We ran r2SCAN on CuNi2O4 (space group Fd-3m, cubic) and found that its elongation of the equilibrium crystal habit is 1, its flatness of the equilibrium crystal shape is 1, its weighted surface energy of the Wulff shape is 1.113 J/m² and its formation energy ΔE_f for a 5 nm crystallite is -0.917 eV atom⁻¹.

When BaPd2S4 (space group P21/m, monoclinic) is calculated with DD-r2SCANH with spin-orbit coupling, the offset of the lowest direct gap above the band gap computed with DD-r²SCANH is 0.18 eV.

We ran r2SCAN on Hf2TiN (space group Immm) and found that its shear modulus is 90 GPa and its Young modulus is 228 GPa.

When TmBi2O4I (space group P4/mmm, tetragonal) is calculated with r2SCAN+D4, the heat of formation is -2.2 eV atom⁻¹.

When ZrSnSe4 (space group P2/m, monoclinic) is calculated with HSE06, the calculated E_g (direct) is 0.93 eV and the calculated E_g (with SOC) is 0.10 eV.

As measured, Co2Si (Pnma) has a density of 7.28 g/cm³ (273 K). We ran r2SCAN on Co2Si (space group P-62m, hexagonal) and found that its calculated density is 7.31 g/cm³, its decomposition energy (negative if stable) is 67 meV per atom, its cohesive energy per atom is 4.96 eV atom⁻¹ and its N(E_F) is 0.16 per eV per atom.

We ran r2SCAN on the (0001) surface plane of Ba3Mn2O8 (space group R-3m, rhombohedral) and found that its surface energy σ is 0.5 J/m².

We ran the study of a defect (r2SCAN+rVV10, against HSE06's band edges, with one trapped carrier's self-interaction removed) on Na on Cd's site in Cd4SeS3 (space group Pmn21) and found that its ΔH_f of the defect at E_F = E_VBM + E_g/2 in its most favorable growth limit is 0.67 eV.